DFT results

Within r2SCAN, a crystalline CuTa/a-HfO2 gate stack, interfacial oxygen 2 nm⁻² (remark: a learned potential made the glass; this method failed its lab check) is found to have an effective metal work function of 4.112 eV.
monoclinic Pt3Si(11-1) on an orthorhombic InSbS3(001) substrate was studied in r²SCAN+rVV10 (remark: this method failed a lab check: work of separation), where its separation work equals 1.08 J m⁻².
Within r²SCAN+rVV10, Pm-3m BaZrO3(110) on Pm-3m NiAl(110) (remark: it rests on a soft mode; an idealized interface; this method failed its lab check) is found to have an inverse interfacial capacitance density in the static limit of 1.5 m²/F and a ΔEOT (relaxed ions) of 0.5 angstrom.
Within r²SCAN+rVV10, D019 Ti3Al(10-10) on a hexagonal BeO(11-20) substrate is found to have a closest atomic contact across the interface of 2.12 angstrom and an interfacial dipole energy of 0.22 eV.
P21/c Co2Al9(001) on P-4m2 InGaSb2(001) [zincblende (100)] was studied in r²SCAN+rVV10 with HSE06 band edges (remark: this method failed a lab check: a barrier's change between two metals on one substrate), where its n-type barrier height equals 0.07 eV and its p-type barrier height equals 0.04 eV.
Within r²SCAN+rVV10, Ibam Ba2ZnAs2(010) on F-43m HoAuSn(100) is found to have a separation work of 1.25 J m⁻², a closest atomic contact across the interface of 2.86 angstrom and an interfacial dipole energy of -1.92 eV.
Within r2SCAN, a crystalline Ni3Ti/a-HfSiO4 gate stack, interfacial oxygen 7 nm⁻² (remark: a learned potential made the glass; this method failed its lab check) is found to have an effective metal work function of 4.646 eV.
orthorhombic NbB(001) on a tetragonal Pr2O2Te(101) substrate was studied in r²SCAN+rVV10, where its closest atomic contact across the interface equals 2.02 angstrom and its interfacial dipole energy equals 1.79 eV.
Within r²SCAN+rVV10, Fm-3m Ca(100) on P4/nmm SrHBr(001) is found to have a closest atomic contact across the interface of 3.06 angstrom and an interfacial dipole energy of 0.33 eV.
Within r2SCAN, the YSn3–Ge(110) interface is found to have an areal energy density of the interface of 0.14 J m⁻².
I41/amd LuVO4(110) on Pnnm PtO2(110) was studied in r²SCAN+rVV10, where its separation work equals 1.62 J m⁻², its closest atomic contact across the interface equals 1.98 angstrom and its interfacial dipole energy equals -0.65 eV.
Within r2SCAN, Au on AlSb(110) is found to have an areal energy density of the interface of -0.10 J m⁻².
Within r²SCAN+rVV10 with dielectric-dependent hybrid r²SCAN band edges, chalcopyrite CuAlTe2(103)/tetragonal AgAlSe2(103), coincidence cell 3 (remark: not checked against measurements) is found to have a hole barrier from the film into the substrate of 1.24 eV and an electron barrier from the substrate into the film of 0.70 eV.
Within r²SCAN+rVV10 with HSE06 band edges, a monoclinic Co2Al9(101) contact on wurtz-stannite Cu2MgSiSe4(110) (remark: this method failed a lab check: a barrier's change between two metals on one substrate) is found to have an n-type barrier height of 1.00 eV and a p-type barrier height of 1.12 eV.
an a-SiO2/largely crystalline HfO2 stack with a dipole layer of 50% Ba/50% Mg oxide was studied in r²SCAN with HSE06's opening (remark: a learned potential made the glass), where its calculated slab E_g equals 4.820 eV.
Within r²SCAN+rVV10, tetragonal Pd4S(100) on a cubic ZrO2(110) substrate (remark: this method failed a lab check: work of separation) is found to have a separation work of 1.57 J m⁻².